Simulation summary

[one-shot HSE06 on r2SCAN+rVV10 orbitals and geometries] polar o-phase (Pca21) ZrO2 (111) film with 6 layers of metal ions and vacuum on both sides, polar axis c, with 1 × (OH⁻ added on the positive face and H⁺ added on the negative face), doped with 2 N for O and 1 O vacancy per 46 Å² cell, dopants in the outermost cation layer at the polarization's negative face (remark: the same calculation in r2SCAN+rVV10 missed its lab check; includes a lasting rearrangement of the host; the doped film is only metastable with the dopants in the middle): dopant segregation energy with respect to the film centre (negative if favourable) = -0.621 eV per N